r2SCAN+rVV10 run on F-substituted GaN(0001) (2.9 OH replaced per nm², top Ga initially 75% OH-capped and 25% H2O-capped), surface unit cell of 1.05 nm² (remark: from a provisional projection; the polar slab has an unscreened field; the starting surface has a lower form) finished: average F–Ga ICOHP of added F bonded to 1 Ga = -6.66 eV, ICOBI_avg (F–Ga) for added F with 1 F–Ga bonds = 0.60